compound & symmetry & method & result \\
\hline
ScSeS & P21, no. 4 & r²SCAN & states at the Fermi level per eV per atom of its element (Sc 3d) 0.024; states at the Fermi level per eV per atom of its element (Se 4p) 0.14; states at the Fermi level per eV per atom of its element (S 3p) 0.008 \\
CaCo6P4 & P-6m2, no. 187 & r²SCAN & states at the Fermi level per eV per atom of its element (Ca 3d) 0.14; states at the Fermi level per eV per atom of its element (Co 3d) 0.53; states at the Fermi level per eV per atom of its element (P 3p) 0.18 \\
TiNb2Rh & P4mm, no. 99 & r²SCAN & states at the Fermi level per eV per atom of its element (Ti 3d) 0.59; states at the Fermi level per eV per atom of its element (Nb 4d) 0.59; states at the Fermi level per eV per atom of its element (Rh 4d) 0.52 \\
MgRh2Ge & P4/mmm, no. 123 & r²SCAN & states at the Fermi level per eV per atom of its element (Rh 4d) 0.56; states at the Fermi level per eV per atom of its element (Ge 4s) 0.057; states at the Fermi level per eV per atom of its element (Ge 4p) 0.28 \\
Au2HfIn & P4/mmm, no. 123 & r²SCAN & states at the Fermi level per eV per atom of its element (Au 5d) 0.097; states at the Fermi level per eV per atom of its element (Hf 5d) 0.82; states at the Fermi level per eV per atom of its element (In 5s) 0.14; states at the Fermi level per eV per atom of its element (In 5p) 0.31 \\
TaNbAu2 & Cmm2 & r²SCAN & states at the Fermi level per eV per atom of its element (Ta 5d) 0.79; states at the Fermi level per eV per atom of its element (Nb 4d) 0.89; states at the Fermi level per eV per atom of its element (Au 5d) 0.12 \\
Pd2Au2Zn5 & P-1, no. 2 & r²SCAN & states at the Fermi level per eV per atom of its element (Pd 4d) 0.17; states at the Fermi level per eV per atom of its element (Au 5d) 0.062; states at the Fermi level per eV per atom of its element (Zn 3d) 0.006 \\
ScCo4Ga3 & P4/mmm, no. 123 & r²SCAN & states at the Fermi level per eV per atom of its element (Sc 3d) 0.18; states at the Fermi level per eV per atom of its element (Co 3d) 0.43; states at the Fermi level per eV per atom of its element (Ga 4s) 0.018; states at the Fermi level per eV per atom of its element (Ga 4p) 0.13 \\
Mg5Au6In & Immm, no. 71 & r²SCAN & states at the Fermi level per eV per atom of its element (Au 5d) 0.047; states at the Fermi level per eV per atom of its element (In 5s) 0.081; states at the Fermi level per eV per atom of its element (In 5p) 0.42 \\
FeCu5Ga2 & P4/mmm, no. 123 & r²SCAN & states at the Fermi level per eV per atom of its element (Fe 3d) 1.30; states at the Fermi level per eV per atom of its element (Cu 3d) 0.097; states at the Fermi level per eV per atom of its element (Ga 4s) 0.055; states at the Fermi level per eV per atom of its element (Ga 4p) 0.30 \\
W2Mo6Cr & P-3m1, no. 164 & r²SCAN & states at the Fermi level per eV per atom of its element (W 5d) 0.39; states at the Fermi level per eV per atom of its element (Mo 4d) 0.44; states at the Fermi level per eV per atom of its element (Cr 3d) 0.59 \\
Sc6GeAs5 & C2/m & r²SCAN & states at the Fermi level per eV per atom of its element (Sc 3d) 0.18; states at the Fermi level per eV per atom of its element (Ge 4s) 0.002; states at the Fermi level per eV per atom of its element (Ge 4p) 0.66; states at the Fermi level per eV per atom of its element (As 4s) 0.002; states at the Fermi level per eV per atom of its element (As 4p) 0.18 \\
La3Au4Ge4 & C2/m, no. 12 & r²SCAN & states at the Fermi level per eV per atom of its element (La 5d) 0.57; states at the Fermi level per eV per atom of its element (La 4f) 0.066; states at the Fermi level per eV per atom of its element (Au 5d) 0.084; states at the Fermi level per eV per atom of its element (Ge 4s) 0.016; states at the Fermi level per eV per atom of its element (Ge 4p) 0.24 \\
Ca11Zn4In9 & Cmmm & r²SCAN & states at the Fermi level per eV per atom of its element (Ca 3d) 0.39; states at the Fermi level per eV per atom of its element (Zn 3d) 0.006; states at the Fermi level per eV per atom of its element (In 5s) 0.032; states at the Fermi level per eV per atom of its element (In 5p) 0.42 \\
Fe4Ru8Ga3Ge & R-3m & r²SCAN & states at the Fermi level per eV per atom of its element (Fe 3d) 0.30; states at the Fermi level per eV per atom of its element (Ru 4d) 0.79; states at the Fermi level per eV per atom of its element (Ga 4s) 0.026; states at the Fermi level per eV per atom of its element (Ga 4p) 0.11; states at the Fermi level per eV per atom of its element (Ge 4s) 0.022; states at the Fermi level per eV per atom of its element (Ge 4p) 0.11 \\
TaAuZn2 & P4mm & r²SCAN & states at the Fermi level per eV per atom of its element (Ta 5d) 0.58; states at the Fermi level per eV per atom of its element (Au 5d) 0.091; states at the Fermi level per eV per atom of its element (Zn 3d) 0.007 \\
La4IrTeSe2 & P2/m, no. 10 & r2SCAN+rVV10 & states at the Fermi level per eV per atom of its element (La 5d) 0.89; states at the Fermi level per eV per atom of its element (La 4f) 0.092; states at the Fermi level per eV per atom of its element (Ir 5d) 0.18; states at the Fermi level per eV per atom of its element (Te 5s) 0.003; states at the Fermi level per eV per atom of its element (Te 5p) 0.072; states at the Fermi level per eV per atom of its element (Se 4p) 0.077 \\
Pd2Au5Al & Pbam, no. 55 & r²SCAN & states at the Fermi level per eV per atom of its element (Pd 4d) 0.22; states at the Fermi level per eV per atom of its element (Au 5d) 0.074; states at the Fermi level per eV per atom of its element (Al 3p) 0.32 \\
RbNiPu2S4 & Cmcm, no. 63 & r²SCAN & states at the Fermi level per eV per atom of its element (Ni 3d) 1.15; states at the Fermi level per eV per atom of its element (Pu 6d) 0.094; states at the Fermi level per eV per atom of its element (Pu 5f) 0.50; states at the Fermi level per eV per atom of its element (S 3p) 0.066 \\
ZrCuAu & P-6m2, no. 187 & r²SCAN & states at the Fermi level per eV per atom of its element (Zr 4d) 1.16; states at the Fermi level per eV per atom of its element (Cu 3d) 0.076; states at the Fermi level per eV per atom of its element (Au 5d) 0.075 \\
MnCoNiZn & F-43m, no. 216 & r²SCAN & states at the Fermi level per eV per atom of its element (Mn 3d) 0.54; states at the Fermi level per eV per atom of its element (Co 3d) 0.83; states at the Fermi level per eV per atom of its element (Ni 3d) 0.43; states at the Fermi level per eV per atom of its element (Zn 3d) 0.027 \\
Pr2Co6Al19 & C2/m, no. 12 & r²SCAN & states at the Fermi level per eV per atom of its element (Pr 5d) 0.35; states at the Fermi level per eV per atom of its element (Co 3d) 0.38; states at the Fermi level per eV per atom of its element (Al 3p) 0.16 \\
Hf2MnCu & Fm-3m, no. 225 & r²SCAN & states at the Fermi level per eV per atom of its element (Hf 5d) 0.59; states at the Fermi level per eV per atom of its element (Mn 3d) 0.66; states at the Fermi level per eV per atom of its element (Cu 3d) 0.19 \\
Chevrel phase HoMo6S8 & - & r²SCAN & states at the Fermi level per eV per atom of its element (Ho 5d) 0.13; states at the Fermi level per eV per atom of its element (Mo 4d) 0.64; states at the Fermi level per eV per atom of its element (S 3p) 0.17 \\
BaCu6P2 & P4/mmm, no. 123 & r²SCAN & states at the Fermi level per eV per atom of its element (Ba 5d) 0.21; states at the Fermi level per eV per atom of its element (Cu 3d) 0.13; states at the Fermi level per eV per atom of its element (P 3p) 0.43 \\
HfMnFe4 & F-43m, no. 216 & r²SCAN & states at the Fermi level per eV per atom of its element (Hf 5d) 0.39; states at the Fermi level per eV per atom of its element (Mn 3d) 0.47; states at the Fermi level per eV per atom of its element (Fe 3d) 0.56 \\
BaPdAgAu & R3m, no. 160 & r²SCAN & states at the Fermi level per eV per atom of its element (Ba 5d) 0.50; states at the Fermi level per eV per atom of its element (Pd 4d) 0.23; states at the Fermi level per eV per atom of its element (Ag 4d) 0.077; states at the Fermi level per eV per atom of its element (Au 5d) 0.068 \\
Hf4SiC2Sb & P-6m2, no. 187 & r²SCAN & states at the Fermi level per eV per atom of its element (Hf 5d) 0.53; states at the Fermi level per eV per atom of its element (Si 3p) 0.31; states at the Fermi level per eV per atom of its element (C 2p) 0.086; states at the Fermi level per eV per atom of its element (Sb 5s) 0.030; states at the Fermi level per eV per atom of its element (Sb 5p) 0.61 \\
Nb12RhAu3 & Pmmm & r²SCAN & states at the Fermi level per eV per atom of its element (Nb 4d) 1.49; states at the Fermi level per eV per atom of its element (Rh 4d) 0.58; states at the Fermi level per eV per atom of its element (Au 5d) 0.32 \\
Y3Rh9Sn3As2 & P-62m & r²SCAN & states at the Fermi level per eV per atom of its element (Y 4d) 0.37; states at the Fermi level per eV per atom of its element (Rh 4d) 0.34; states at the Fermi level per eV per atom of its element (Sn 5s) 0.084; states at the Fermi level per eV per atom of its element (Sn 5p) 0.19; states at the Fermi level per eV per atom of its element (As 4s) 0.072; states at the Fermi level per eV per atom of its element (As 4p) 0.23 \\
Y3Mg3Ag2Zn & P-62m, no. 189 & r²SCAN & states at the Fermi level per eV per atom of its element (Y 4d) 1.19; states at the Fermi level per eV per atom of its element (Ag 4d) 0.045; states at the Fermi level per eV per atom of its element (Zn 3d) 0.006 \\
Nb2MoMn & Fm-3m, no. 225 & r²SCAN & states at the Fermi level per eV per atom of its element (Nb 4d) 0.23; states at the Fermi level per eV per atom of its element (Mo 4d) 0.27; states at the Fermi level per eV per atom of its element (Mn 3d) 0.47 \\